La2Ni2O5 [C2/c], Au substituting for Ni (6-fold site), 1 in 8; r2SCAN+rVV10; net spin moment of the cell 7 μB; largest spin moment on one atom 1.623 μB
CoNi5(11-20) surface [P-6m2], 4.9-Å-thick slab; r2SCAN; density of states within about 0.2 eV of the Fermi level 0.986 states/eV per atom; spin polarisation near the Fermi level -65.80 %; largest spin moment on one atom 2.183 μB
YAgSnTe3(001) surface [P21/m], 9.4-Å-thick slab; LDA; electron affinity 4.4 eV
CaAl2Se4 [Cccm], neutral Al self-interstitial (Al_i), 28-atom supercell; r2SCAN (remark: doubtful); net spin moment of the cell 0.500 μB; largest spin moment on one atom 0.174 μB
NbTe4 [C2/c], Ba atom occupying a Nb lattice site (BaNb), site fraction 1/6; PBEsol; mean distance from the doped site to its 8 nearest neighbours 3.553 Å; change in volume per atom 6.404 %
MgGeF4 [P1], sheet, 2 layers; rVV10; calculated band gap 4.6 eV
InGa4As4Sb [Imm2], (010) surface, 8.3 Å film; HSE06; ionization potential 5.0 eV
Co2Pt5Ni3 [C2/m]; r2SCAN; density of states within about 0.4 eV of the Fermi level 0.890 states/eV per atom; spin polarisation near the Fermi level -58.64 %; largest spin moment on one atom 2.164 μB